First-principles data

rev-vdW-DF2 predicts that monoclinic NiN4H6O4 [C2/m] (at 2 GPa) has a median optical transition energy of 5.245 eV.

PBEsol predicts that orthorhombic MgCdTe2 [Amm2] has a median optical transition energy of 4.406 eV.

PBEsol gives orthorhombic vanadium pentoxide (V2O5) [Pnma] a median optical transition energy of 5.689 eV.

PBEsol predicts that monoclinic potassium cyanide (KCN) [Cc] (at 2 GPa) has a median optical transition energy of 10.05 eV.

EV93 gives InAlCl6 [C2] (+1.5% uniaxial strain along [100], other dimensions held) a median optical transition energy of 9.791 eV.

TASK predicts that O3-NaScO2 [R-3m] ([0001]–[1-100] shear strain: +2.25%) has a median optical transition energy of 9.517 eV.

r2SCAN gives Na4Y2ScInS8 [C2/m] a median optical transition energy of 6.244 eV.

r2SCAN predicts that trigonal RbLiGeF6 [P312] ((11-20) plane strained biaxially by +1%) has a median optical transition energy of 16.85 eV, a total energy per atom referenced to zero strain of 0.132 meV atom⁻¹ and a mean in-plane normal stress in the tension-positive convention of 0.539 GPa.